LaSrLiTeO6 (No. 216) by r2SCAN -> average Bader volume of Li 2.7 Å³, average Bader volume of Sr 15.7 Å³, average Bader volume of La 18.3 Å³, average Bader volume of Te 7.8 Å³, average Bader volume of O 12.8 Å³
SnGaV6 (No. 200) by r2SCAN -> average Bader volume of V 13.1 Å³, average Bader volume of Ga 18.6 Å³, average Bader volume of Sn 22.6 Å³
Sr3Mg2As4 (C2/m) by r²SCAN+rVV10 -> average Bader volume of Sr 20.0 Å³, average Bader volume of Mg 6.9 Å³, average Bader volume of As 40.6 Å³
AgCuPt2 (No. 166) by r2SCAN -> average Bader volume of Pt 16.9 Å³, average Bader volume of Cu 10.8 Å³, average Bader volume of Ag 14.7 Å³
SrAu4Al8Si (I4/mmm) by r2SCAN -> average Bader volume of Sr 18.0 Å³, average Bader volume of Au 37.3 Å³, average Bader volume of Al 8.3 Å³, average Bader volume of Si 29.9 Å³
pyrochlore scandium digermanate by r2SCAN -> average Bader volume of Sc 8.6 Å³, average Bader volume of Ge 5.9 Å³, average Bader volume of O 11.7 Å³
FeSeS (No. 198) by r2SCAN -> average Bader volume of Fe 9.8 Å³, average Bader volume of Se 17.6 Å³, average Bader volume of S 16.3 Å³
CuRh2Ba (No. 160) by r2SCAN -> average Bader volume of Ba 28.5 Å³, average Bader volume of Rh 22.6 Å³, average Bader volume of Cu 16.5 Å³
CuGe2SiP4 (No. 121) by r2SCAN -> average Bader volume of Cu 14.2 Å³, average Bader volume of Ge 17.3 Å³, average Bader volume of Si 9.1 Å³, average Bader volume of P 23.8 Å³
V2CuTe4 (No. 227) by r²SCAN+rVV10 -> average Bader volume of Cu 16.3 Å³, average Bader volume of V 12.0 Å³, average Bader volume of Te 33.5 Å³
Sn2InPt2PdY3 (No. 38) by r2SCAN -> average Bader volume of Y 15.2 Å³, average Bader volume of Pd 21.8 Å³, average Bader volume of Pt 28.5 Å³, average Bader volume of In 22.2 Å³, average Bader volume of Sn 23.8 Å³
Ta4OTe9I4 (No. 15) by r²SCAN+rVV10 -> average Bader volume of Ta 14.8 Å³, average Bader volume of O 9.6 Å³, average Bader volume of Te 36.1 Å³, average Bader volume of I 46.4 Å³
Sn2Pd7Zr (No. 139) by r2SCAN -> average Bader volume of Zr 12.5 Å³, average Bader volume of Pd 18.7 Å³, average Bader volume of Sn 17.9 Å³
Ru2HfGa (P4/mmm) by r2SCAN -> average Bader volume of Ru 17.9 Å³, average Bader volume of Hf 11.9 Å³, average Bader volume of Ga 12.6 Å³
NaAlVF6 (P-31c) by r²SCAN+U -> average Bader volume of Na 8.3 Å³, average Bader volume of Al 3.0 Å³, average Bader volume of V 11.0 Å³, average Bader volume of F 14.6 Å³
Ni3Co2 (No. 43) by r2SCAN -> average Bader volume of Co 10.5 Å³, average Bader volume of Ni 10.9 Å³